{"formula": "alpha-alumina", "case": "scandium substitutional on aluminum, charge state -1, 1 unpaired electron, free-carrier scattering neglected, defect concentration 1×10²⁰ cm⁻³, directionally averaged", "xc": "HSE06 (partly with r2SCAN force constants) + T-matrix and Boltzmann transport", "remark": "the same calculation in r2SCAN missed its lab check on dopants that give free carriers; leaves out scattering by the defect's spin or reorientation", "κL (300 K, defect mass perturbation only) [W/mK]": 36.0}
{"formula": "the reaction Mo(CH2CHCH2)Cp(CO)2* + O* → Mo(CH2CCH2)Cp(CO)2* + OH* on Mo(321) precovered with 10.8 O per nm²", "case": "1.67 nm² cell", "xc": "r2SCAN+rVV10//rev-vdW-DF2", "remark": "the same calculation in rev-vdW-DF2 missed its lab check on clean surfaces' barriers; the barrier may be far too high, as the path may not begin at the reactant's lowest pose; the clean surface was searched harder than the layer; it binds differently on the clean surface; the clean surface's cell may differ in width; the clean surface's value is doubtful", "ETS(covered) − ETS(clean), both relative to the gas phase [eV]": 6.68}